Simulation summary

Ca2B2SiO7 (P-421m, no. 113), S replacing O (S_O) (next to 2 B), 1 out of 28 by hybrid DFT (HSE06) (remark: doubtful: it includes the strain energy of another functional's geometry) → substitution energy 6.4 eV
BaCaZnSe3 (Cmcm, no. 63), La replacing Ca (La_Ca), 1 out of 6 by SOGGA (remark: doubtful: it includes the strain energy of another functional's geometry) → substitution energy 0.3 eV
Tl3TiOF5 (P1), Sb substituting for Ti, 1 in 4 by DFT (LDA) (remark: doubtful: it includes the strain energy of another functional's geometry) → substitution energy 7.6 eV
Ca2MgPd4Sb3 (P-4m2, no. 115), Cd replacing Ca (Cd_Ca), 1 out of 8 by r2SCAN+SOC (remark: doubtful: it includes the strain energy of another functional's geometry) → substitution energy 2.7 eV
Ca2MgPd3As4 (P-4m2, no. 115), Au replacing Pd (Au_Pd) (4-fold site), 1 out of 12 by hybrid DFT (HSE06) → substitution energy 0.7 eV
MgPt3 (Cmmm, no. 65), Li replacing Mg (Li_Mg), 1 out of 8 by hybrid DFT (HSE06) → substitution energy 0.6 eV
D019 Ti3Sn (P63/mmc), Nb substituting for Sn, 1 in 6 by DFT (LDA) (remark: doubtful: it includes the strain energy of another functional's geometry) → substitution energy 2.1 eV
rocksalt YN (Fm-3m, no. 225), Sr replacing Y (Sr_Y), 1 out of 27 by PET-OMat-S (machine-learned potential) → substitution energy 3.2 eV
Ca2PtPdSn4 (Amm2, no. 38), Au replacing Pd (Au_Pd), 1 out of 4 by r2SCAN+SOC (remark: doubtful: it includes the strain energy of another functional's geometry) → substitution energy 0.7 eV
Mn2Cr3GaS8 (R-3m), Fe substituting for Mn, 1 in 4 by DFT (r2SCAN) → substitution energy 1.4 eV
Cd4Zn4S5Te3 (P3m1, no. 156), Br replacing S (Br_S) (site 5 of 5), 1 out of 15 by TM (remark: doubtful: it includes the strain energy of another functional's geometry) → substitution energy 0.8 eV
Zr5Si3 (P-31m, no. 162), Sb replacing Si (Sb_Si), 1 out of 18 by DFT (r2SCAN) → substitution energy 0.4 eV
Ag2HgI4 (P-42m, no. 111), Au replacing Hg (Au_Hg), 1 out of 4 by r2SCAN+SOC (remark: doubtful: it includes the strain energy of another functional's geometry) → substitution energy 1.4 eV
Ni4Cu3Zn (I4/mmm), In substituting for Zn, 1 in 4 by BEEF-vdW (remark: doubtful: it includes the strain energy of another functional's geometry) → substitution energy 0.1 eV
Cu2HgSnTe4 (I-42m), W substituting for Sn, 1 in 4 by r2SCAN+rVV10 → substitution energy 2.4 eV
Y2AuP2O (C2/m, no. 12), Cl replacing O (Cl_O), 1 out of 6 by hybrid DFT (HSE06) → substitution energy 3.5 eV
HfRhPtZn (I-4m2, no. 119), Au replacing Pt (Au_Pt), 1 out of 8 by optB88-vdW (remark: doubtful: it includes the strain energy of another functional's geometry) → substitution energy 1.2 eV
Ba2Mg17 (R-3m, no. 166), Sr replacing Ba (Sr_Ba), 1 out of 4 by AM05 (remark: doubtful: it includes the strain energy of another functional's geometry) → substitution energy 0.2 eV
Cd2ZnSSe2 (Cmc21, no. 36), Ga replacing Zn (Ga_Zn), 1 out of 6 by DFT (PBEsol) → substitution energy 1.1 eV
double perovskite Sr2AlTaO6, Cr replacing Al (Cr_Al), 1 out of 4 by DFT (PBEsol) → substitution energy 2.8 eV
LiLa2CuO2S2 (P-4m2), Cd substituting for Cu, 1 in 4 by PBEsol+D3(BJ) (remark: doubtful: it includes the strain energy of another functional's geometry) → substitution energy 1.6 eV
FeCo4Ga3 (P4/mmm, no. 123), Cu replacing Fe (Cu_Fe), 1 out of 4 by DFT (r2SCAN) (remark: doubtful) → substitution energy 1.3 eV
Mg3V2O8 (Cmce), Nb substituting for V, 1 in 4 by hybrid DFT (HSE06) (remark: doubtful: it includes the strain energy of another functional's geometry) → substitution energy -0.7 eV
MgCo6AsP3 (P-6m2, no. 187), Ir replacing Co (Ir_Co) (4-fold site), 1 out of 18 by DFT (r2SCAN) (remark: doubtful: the reference from which the result counts may be unsound) → substitution energy 0.2 eV